Computed values

Calculations on Fr₄ZnP₂ (R3̄m, no. 166) with PBEsol yield a mean electron effective mass of 0.21 electron masses.
With HSE06, we obtain for SrB2S4 (R-3) a mean electron effective mass of 1.30 electron masses.
Calculations on C₄H₈N₁₂O₆ (P2₁/c, no. 14) with HSEsol+SOC yield a mean electron effective mass of 3.10 electron masses.
With LDA (VWN), we obtain for As₂Se₃ (Pnma, no. 62) a mean electron effective mass of 0.29 electron masses. As measured, As2Se3 (phase not stated) has an electron mass of 0.36 m_e.
Calculations on anti-K2NiF4-type Ca₄Bi₂O with vdW-DF-C09 yield a mean electron effective mass of 0.19 electron masses.
Calculations on MoO₃ (P6₃, no. 173) with rSCAN yield a mean electron effective mass of 1.12 electron masses.
With GLLB-SC, we obtain for CaPbTe2 (P4/mmm) a mean electron effective mass of 0.15 electron masses.
With PBEsol, we obtain for TiSiC₂ (P6₃mc, no. 186) (-1.5% uniaxial strain along [11-20]) (remark: doubtful) a mean electron effective mass of 0.64 electron masses.
Calculations on C₄H₆O₂ (P2₁/c, no. 14) with HSE06+D3 (remark: doubtful) yield a mean electron effective mass of 5.61 electron masses.
Calculations on CsIO₃ (R3m, no. 160) with BLYP yield a mean electron effective mass of 0.63 electron masses.
Calculations on C₁₄H₂₄Si₂ (C2/m, no. 12) (at 2 GPa) with AK13 (remark: doubtful) yield a mean electron effective mass of 3.69 electron masses.
Calculations on C₄H₁₀F₄GeS₂ (P2₁/c, no. 14) (at 3 GPa) with HISS yield a mean electron effective mass of 1.84 electron masses.
Calculations on AgZnGaS₃ (Cm, no. 8) (+2% biaxial strain in the (001) plane) with PBEsol yield a mean electron effective mass of 0.14 electron masses.
Calculations on vacancy-ordered double perovskite Rb₂SeBr₆ with PBEsol yield a mean electron effective mass of 0.33 electron masses.
Calculations on CuAlSiTe₄ (I4̄, no. 82) with rSCAN yield a mean electron effective mass of 0.56 electron masses.
Calculations on cotunnite (PbCl2) (Pnma) (+2.25% shear strain between [010] and [100]) with GLLB-SC yield a mean electron effective mass of 0.97 electron masses.
With r²SCAN, we obtain for ordered Rb₀.₅Li₀.₅HBrCl (C2, no. 5) (-2.4% uniaxial strain along [010]) a mean electron effective mass of 0.44 electron masses.
With PBEsol, we obtain for CdBiAsO₅ (P1̄, no. 2) (-3% biaxial strain in the (001) plane) a mean electron effective mass of 0.89 electron masses.
With HSE06+D3(BJ), we obtain for C₄H₁₁NO₂ (P2₁/c, no. 14) (at 3 GPa) a mean electron effective mass of 1.16 electron masses.
Calculations on C₉H₉ClN₂O₂ (P1̄, no. 2) with rVV10 (remark: doubtful) yield a mean electron effective mass of 2.86 electron masses.
With SOGGA11, we obtain for Sr₃V₂O₈ (C2, no. 5) (+0.8% biaxial strain in the (001) plane) (remark: doubtful) a mean electron effective mass of 2.54 electron masses.
Calculations on C₄H₈N₁₀O₈ (P1̄, no. 2) (at 1 GPa) with r2SCAN+D4 (remark: doubtful) yield a mean electron effective mass of 4.19 electron masses.
With mBJ, we obtain for CsRbLi₂GeO₄ (P1̄, no. 2) a mean electron effective mass of 0.52 electron masses.
Calculations on BaP₂O₄H₄ (Ccce, no. 68) (+0.5% uniaxial strain along [001]) with r2SCAN+D4 yield a mean electron effective mass of 0.72 electron masses.